Computed values

DFT (r2SCAN) predicts that orthorhombic Ti₃Sn in Pmmn has an interband part of Im ε(ω) at a photon energy of 3 eV of 16 and an interband part of Im ε(ω) at a photon energy of 5 eV of 7.7.
DFT (r2SCAN) predicts that tetragonal NiRh₅Al₄ in P4/mmm has an interband part of Im ε(ω) at a photon energy of 3 eV of 12 and an interband part of Im ε(ω) at a photon energy of 5 eV of 4.9.
DFT (r2SCAN) predicts that orthorhombic SrCoSi₂ in Cmcm has an interband part of Im ε(ω) at a photon energy of 0.5 eV of 34, an interband part of Im ε(ω) at a photon energy of 0.75 eV of 34, an interband part of Im ε(ω) at a photon energy of 1 eV of 23, an interband part of Im ε(ω) at a photon energy of 1.25 eV of 21, an interband part of Im ε(ω) at a photon energy of 1.5 eV of 15 and an interband part of Im ε(ω) at a photon energy of 2 eV of 9.3.
DFT (r2SCAN) predicts that monoclinic Pd₅Sb₂Te₂ in C2/m has an interband part of Im ε(ω) at a photon energy of 0.5 eV of 85, an interband part of Im ε(ω) at a photon energy of 0.75 eV of 72, an interband part of Im ε(ω) at a photon energy of 1 eV of 49, an interband part of Im ε(ω) at a photon energy of 1.25 eV of 35, an interband part of Im ε(ω) at a photon energy of 1.5 eV of 28 and an interband part of Im ε(ω) at a photon energy of 2 eV of 16.
DFT (r2SCAN) predicts that tetragonal CaLaMg₂ in P4/mmm has an interband part of Im ε(ω) at a photon energy of 3 eV of 8.0 and an interband part of Im ε(ω) at a photon energy of 5 eV of 3.4.
DFT (r2SCAN) gives cubic Ag₂Ta₂O₇ in Fd3̄m an interband part of Im ε(ω) at a photon energy of 0.5 eV of 2.9, an interband part of Im ε(ω) at a photon energy of 0.75 eV of 5.2, an interband part of Im ε(ω) at a photon energy of 1 eV of 10, an interband part of Im ε(ω) at a photon energy of 1.25 eV of 8.2, an interband part of Im ε(ω) at a photon energy of 1.5 eV of 6.9 and an interband part of Im ε(ω) at a photon energy of 2 eV of 1.4.
DFT (r2SCAN) gives monoclinic CaMg₅Au₆ in P2/m an interband part of Im ε(ω) at a photon energy of 0.5 eV of 82, an interband part of Im ε(ω) at a photon energy of 0.75 eV of 56, an interband part of Im ε(ω) at a photon energy of 1 eV of 47, an interband part of Im ε(ω) at a photon energy of 1.25 eV of 28, an interband part of Im ε(ω) at a photon energy of 1.5 eV of 21 and an interband part of Im ε(ω) at a photon energy of 2 eV of 9.9.
DFT (r2SCAN) predicts that tetragonal Y₂RuAg in P4/mmm has an interband part of Im ε(ω) at a photon energy of 3 eV of 9.2 and an interband part of Im ε(ω) at a photon energy of 5 eV of 7.7.
DFT (r2SCAN) gives orthorhombic SrMg₅Au₂ in Immm an interband part of Im ε(ω) at a photon energy of 0.5 eV of 90, an interband part of Im ε(ω) at a photon energy of 0.75 eV of 50, an interband part of Im ε(ω) at a photon energy of 1 eV of 30, an interband part of Im ε(ω) at a photon energy of 1.25 eV of 20, an interband part of Im ε(ω) at a photon energy of 1.5 eV of 16 and an interband part of Im ε(ω) at a photon energy of 2 eV of 12.
DFT (r2SCAN) gives tetragonal Mg₄Sn₅ in I4/mmm an interband part of Im ε(ω) at a photon energy of 0.5 eV of 194, an interband part of Im ε(ω) at a photon energy of 0.75 eV of 99, an interband part of Im ε(ω) at a photon energy of 1 eV of 68, an interband part of Im ε(ω) at a photon energy of 1.25 eV of 53, an interband part of Im ε(ω) at a photon energy of 1.5 eV of 35 and an interband part of Im ε(ω) at a photon energy of 2 eV of 24.
DFT (r2SCAN) gives monoclinic Cu₂Au₂Zn₇ in C2/m an interband part of Im ε(ω) at a photon energy of 0.5 eV of 58, an interband part of Im ε(ω) at a photon energy of 0.75 eV of 43, an interband part of Im ε(ω) at a photon energy of 1 eV of 34, an interband part of Im ε(ω) at a photon energy of 1.25 eV of 29, an interband part of Im ε(ω) at a photon energy of 1.5 eV of 27 and an interband part of Im ε(ω) at a photon energy of 2 eV of 25.
DFT (r2SCAN) predicts that ZrAl4C4 in P-3m1 has an interband part of Im ε(ω) at a photon energy of 3 eV of 2.9 and an interband part of Im ε(ω) at a photon energy of 5 eV of 8.8.
DFT (r2SCAN) predicts that tetragonal ZrRh₂Zn in P4/mmm has an interband part of Im ε(ω) at a photon energy of 3 eV of 14 and an interband part of Im ε(ω) at a photon energy of 5 eV of 14.
DFT (r2SCAN) gives monoclinic Pd₈TeSe₂ in C2/m an interband part of Im ε(ω) at a photon energy of 3 eV of 13 and an interband part of Im ε(ω) at a photon energy of 5 eV of 5.5.
DFT (r2SCAN) predicts that tetragonal FeNi₄Cu₃ in I4/mmm has an interband part of Im ε(ω) at a photon energy of 0.5 eV of 67, an interband part of Im ε(ω) at a photon energy of 0.75 eV of 60, an interband part of Im ε(ω) at a photon energy of 1 eV of 43, an interband part of Im ε(ω) at a photon energy of 1.25 eV of 36, an interband part of Im ε(ω) at a photon energy of 1.5 eV of 26 and an interband part of Im ε(ω) at a photon energy of 2 eV of 21.
DFT (r2SCAN) gives tetragonal YZrRh₂ in P4/mmm an interband part of Im ε(ω) at a photon energy of 0.5 eV of 57, an interband part of Im ε(ω) at a photon energy of 0.75 eV of 31, an interband part of Im ε(ω) at a photon energy of 1 eV of 24, an interband part of Im ε(ω) at a photon energy of 1.25 eV of 21, an interband part of Im ε(ω) at a photon energy of 1.5 eV of 17 and an interband part of Im ε(ω) at a photon energy of 2 eV of 12.
DFT (r2SCAN) gives cubic HoAl₂ in Fd3̄m an interband part of Im ε(ω) at a photon energy of 0.5 eV of 55, an interband part of Im ε(ω) at a photon energy of 0.75 eV of 34, an interband part of Im ε(ω) at a photon energy of 1 eV of 27, an interband part of Im ε(ω) at a photon energy of 1.25 eV of 25, an interband part of Im ε(ω) at a photon energy of 1.5 eV of 31 and an interband part of Im ε(ω) at a photon energy of 2 eV of 38.
DFT (r2SCAN) predicts that orthorhombic LaY₂RhAl₃Si₂ in Amm2 has an interband part of Im ε(ω) at a photon energy of 3 eV of 16 and an interband part of Im ε(ω) at a photon energy of 5 eV of 9.2.
DFT (r2SCAN) predicts that tetragonal Mg₄NiCu₃ in P4/mmm has an interband part of Im ε(ω) at a photon energy of 3 eV of 6.0 and an interband part of Im ε(ω) at a photon energy of 5 eV of 3.7.
DFT (r2SCAN) gives Y3Pd2Ge3 in Cmcm an interband part of Im ε(ω) at a photon energy of 3 eV of 11 and an interband part of Im ε(ω) at a photon energy of 5 eV of 8.9.
DFT (r2SCAN) predicts that orthorhombic LaPdGa₂Ge in Imm2 has an interband part of Im ε(ω) at a photon energy of 3 eV of 14 and an interband part of Im ε(ω) at a photon energy of 5 eV of 10.
DFT (r2SCAN) predicts that monoclinic Ti₂Nb₆Sn in C2/m has an interband part of Im ε(ω) at a photon energy of 3 eV of 18 and an interband part of Im ε(ω) at a photon energy of 5 eV of 13.
DFT (r2SCAN) predicts that tetragonal Pt₇SnSb₂ in I4/mmm has an interband part of Im ε(ω) at a photon energy of 3 eV of 14 and an interband part of Im ε(ω) at a photon energy of 5 eV of 6.7.
DFT (r2SCAN) predicts that tetragonal Mg₂Ir₅GaB₂ in P4/mbm has an interband part of Im ε(ω) at a photon energy of 3 eV of 12 and an interband part of Im ε(ω) at a photon energy of 5 eV of 9.8.